DFT results

Compound; Symmetry; Theory; Remark; Magnetic moment [μ_B/atom]
Ca₃LaPd₄; No. 229; r2SCAN; -; 0.00
Si2O(PO4)2; R-3; r2SCAN; -; 0.00
TmAgSn; P63mc; r2SCAN; 4f moments left out; 0.00
ordered Cs₀.₅Na₀.₅H; No. 129; r²SCAN+rVV10; -; 0.00
Ra₂WO₅; No. 33; r2SCAN; -; 0.00
Li2TaH5; R-3m; r2SCAN; -; 0.00
AcTe2; P4/nmm; r²SCAN+rVV10; -; 0.00
Ru₂TiSb; No. 139; r2SCAN; the magnetic order is undecided; 0.25
PNF₂; No. 36; r²SCAN+D4; -; 0.00
Rb₄LiGaO₄; No. 23; r2SCAN; -; 0.00
BaSr₂Cu₆Al₃; No. 164; PBEsol; -; 0.00
CaPd3; Pm-3m; r2SCAN; -; 0.00
lanthanum magnesium titanate; No. 11; r2SCAN; -; 0.00
Sr3YCu3O8; I4mm; r2SCAN; -; 0.00
LaIn3O6; R3; HSE06; -; 0.00
cesium perrhenate; No. 62; r²SCAN+rVV10; -; 0.00
RbNaBaH₄; No. 107; r2SCAN; -; 0.00
Sr₂YSbO₆; No. 148; r2SCAN; -; 0.00
AgNO₃·H₂O; No. 5; r²SCAN+rVV10; -; 0.00
Li2PO2N; Cmc21; HSE06; -; 0.00
LaPdIn₄; No. 63; r2SCAN; -; 0.00
barium titanium sulfide; No. 186; r2SCAN; -; 0.00
LaMgPb; I4/mmm; r2SCAN; -; 0.00
NaMoF6; C2/m; r²SCAN+U; the magnetic order is undecided; 0.12
Cs3SbS4; R3m; r²SCAN+rVV10; -; 0.00
KCeNi2Sb2; P-3m1; PBE; -; 0.00
TaNbSe; No. 129; optB86b-vdW; -; 0.00
In₂TaSe₂; No. 160; r²SCAN+rVV10; -; 0.00
CsTi₂Sb₂H; No. 123; PBEsol; -; 0.00
ordered SrHf₀.₅Zr₀.₅O₃; No. 14; r2SCAN; -; 0.00
CeThSi₄; No. 191; PBE; -; 0.00
NaMo₂S₄; No. 12; PBEsol; -; 0.00